formula; space group; theory; remark; result
Sr3Th2HfP6; C2/m; r2SCAN+rVV10; -; "density-of-states mass of conduction electrons 0.64 mₑ; effective DOS N_c (T = 300 K) 1.3e+19 cm⁻³; gap to the next-higher conduction band 0.64 eV; hole effective mass 0.47 mₑ; hole DOS effective mass 0.75 mₑ; N_v at 300 K 1.6e+19 cm⁻³"
SrNi5Ge2; Immm; r2SCAN meta-GGA; -; g(E_F) 0.59 per eV per atom
Rb2Sm2ZrSe6; C2/m; HSE06 hybrid DFT; 4f levels left out; theoretical electronic band gap 2.2 eV
Sn2VF6; P-3m1; r2SCAN+U; -; "Bader volume averaged over Sn sites 21.5 Å3; Bader volume averaged over V sites 10.9 Å3; Bader volume averaged over F sites 14.4 Å3"